DFT results

Q: What does DFT (r2SCAN) give for interstitial hydrogen in amorphous indium gallium tin oxide (In:Ga:Sn = 4:1:1) (remark: a learned potential made the glass; not checked against measurements; some of its traps are shallow in r2SCAN, and may ionise in a larger cell)?
A: The standard deviation over sites of the energy as a hydroxyl beside two trapped electrons less that as a hydride (charge -1) is 0.46 eV.